Q: What does PET-MAD, in a cluster expansion on structures that the potential relaxed and DFT didn't give for Ca3La2Zn5Se4 [R-3m] (pair: Ca La) (remark: or higher)?
A: The temperature of full disorder by a learned potential's cluster expansion is 4000 K.